r2SCAN+SOC run on Au5Ag4Zn in P4/mmm, (110) surface, 8.1 Å film (remark: doubtful) finished: N(E) within ~0.2 eV of E_F = 0.272 states/eV per atom
LDA run on TaNiGe(100) in #62, film thickness 12.4 Å finished: N(E) within ~0.2 eV of E_F = 0.844 states/eV per atom
vdW-DF-C09 run on ScNi, (110) slab, approximately 9 Å thick, with Pt on the outermost Ni sites finished: N(E) within ~0.2 eV of E_F = 0.642 states/eV per atom
r2SCAN run on HfTi5Ga6 in Immm, (001) surface, 17.9 Å film finished: N(E) within ~0.2 eV of E_F = 0.724 states/eV per atom
PBEsol run on SrMgZn2Ge2, (11-20) slab, around 9 Å in thickness, indices relative to the ordered structure's axes, outermost Zn exchanged for In (remark: doubtful) finished: N(E) within ~0.2 eV of E_F = 0.437 states/eV per atom
r2SCAN+rVV10 run on NiCu2Al(100) in #119, film thickness 9.1 Å finished: N(E) within ~0.2 eV of E_F = 0.439 states/eV per atom
vdW-DF3-opt1 run on Ta2Ni3Zn(10-10) in #194, film thickness 12.6 Å finished: N(E) within ~0.2 eV of E_F = 1.109 states/eV per atom
r2SCAN run on AuInBi in P63mc, (10-10) surface, 7.8 Å film finished: N(E) within ~0.2 eV of E_F = 0.426 states/eV per atom